Simulation summary

Compound  Space group  System  Theory  Remark  Pair binding energy (positive when binding is favorable) [eV]
Ru  P63/mmc  Mn-N pair (Mn on Ru's site and interstitial N), 96-site supercell, 1.78 Å apart, sharing no host neighbours, N beside 3 Ru  RPBE on rescaled r2SCAN geometries  not checked against measurements; the functionals find different magnetic states  0.356